Calculated properties

crystal	case	theory	remark	result
α-cristobalite SiO2(101) with 4.9 single silanols per nm²	reaction O-Hf(C5H5)(OH)2* + H2O → O-Hf(OH)3* + CpH (co-reactant's ligand exchange; following O-H* + HfCp(NMe2)3 → O-Hf(C5H5)(NMe2)2* + HNMe2 and then O-Hf(C5H5)(NMe2)2* + H2O → O-Hf(C5H5)(NMe2)(OH)* + HNMe2 and then O-Hf(C5H5)(NMe2)(OH)* + H2O → O-Hf(C5H5)(OH)2* + HNMe2; the grafted Hf is bonded to one O of the surface), 1.63 nm² cell	ωB97M-V//r2SCAN+rVV10	not checked against measurements	precursor-state adsorption energy before reaction (negative = bound) -0.68 eV; reaction energy ΔE, separated reactants → separated products 0.42 eV; reaction energy from separated reactants to separated products, best site found 0.22 eV; reaction energy to the adsorbed product state, referenced to the separated reactants, before desorption -0.06 eV; desorption energy of the gas-phase product 0.49 eV
Si(100)-(2×1), with one H on each dimer atom	etch step (*Si)2(*SiH)SiCl + Cl2(g) → (*Si)2SiCl2 + *SiHCl (Cl2 breaking the Si-Si dimer bond), 1.18 nm² cell	r2SCAN+rVV10	not checked against measurements	adsorption energy of the unreacted molecule (negative = exothermic) -0.26 eV; product energy with respect to the separated reactants -3.40 eV